Simulation summary

Calculations on the reaction H2* → 2 H* on Mo(110) precovered with 3.6 PF3 per nm² (1.12 nm² cell) with rev-vdW-DF2 (remark: this method missed its lab check on clean surfaces' barriers; the clean surface's value is doubtful) yield an ETS(covered) − ETS(clean), both relative to the gas phase of -0.03 eV.
Calculations on the reaction Rh(CH2CHCHCH2)(Cp)* → Rh(CH2CHCHCH)(Cp)* + H* on Rh(111) precovered with 1.9 (Cp) per nm² (1.57 nm² cell) with RPBE//rev-vdW-DF2 (remark: it binds differently on the clean surface) yield an ETS(covered) − ETS(clean), both relative to the gas phase of 1.80 eV.
With rev-vdW-DF2, we obtain for BH₃* → BH₂* + H* on Ir(111) precovered with 7.8 Cl/nm² (1.03 nm² cell) (remark: this method missed its lab check on clean surfaces' barriers; the search may have missed a lower arrangement of the layer; the saddle is mainly another motion than the bond's breaking; the clean surface's value is doubtful; further bonds break past the saddle; the top lies below the separated reactants or products) an ETS(covered) − ETS(clean), both relative to the gas phase of 1.05 eV.
Calculations on the reaction Ru(C2H5)Cp(CO)2* → Ru(cyclo[CCHCHCHCH])(C2H5)(CO)2* + H* on Ru(10-15) precovered with 1.8 (Cp) per nm² (1.69 nm² cell) with rev-vdW-DF2 (remark: this method missed its lab check on clean surfaces' barriers; it binds differently on the clean surface) yield an ETS(covered) − ETS(clean), both relative to the gas phase of 0.21 eV.
Calculations on the reaction Si2H6* → SiH3SiH2* + H* on Si-terminated C54-TiSi2(111) precovered with 3.9 (Cp) per nm² (1.82 nm² cell) with rev-vdW-DF2 (remark: this method missed its lab check on clean surfaces' barriers; the layer has a lower arrangement that the search missed; the saddle has no imaginary mode on a rigid slab; getting through the layer probably has a higher barrier; it binds differently on the clean surface; the clean surface's cell may differ in width) yield an ETS(covered) − ETS(clean), both relative to the gas phase of 0.92 eV.
With r2SCAN+rVV10//rev-vdW-DF2, we obtain for the SiH₃Cl* → SiH₂Cl* + H* step on a CoSi(100) slab with Co/Si termination and 0.6 iPr-dad per nm² already adsorbed (1.56 nm² cell, iPr-dad: 1,4-diisopropyl-1,4-diazabutadiene) (remark: the same calculation in rev-vdW-DF2 missed its lab check on clean surfaces' barriers; the slab's lower magnetic state isn't used; the clean surface's value is doubtful; the clean surface's cell may differ in width) an ETS(covered) − ETS(clean), both relative to the gas phase of -0.19 eV.
Calculations on dissociation of adsorbed SiH₂Cl₂ into SiH₂Cl* and Cl* on the Ni/Si-terminated (111) surface of NiSi at an EtCp precoverage of 1.9 nm⁻² (1.54 nm² cell) with RPBE//rev-vdW-DF2 (remark: only an estimate, as no saddle converged; the clean surface's cell may differ in width; the clean surface's value is doubtful; it binds differently on the clean surface) yield an ETS(covered) − ETS(clean), both relative to the gas phase of -0.24 eV.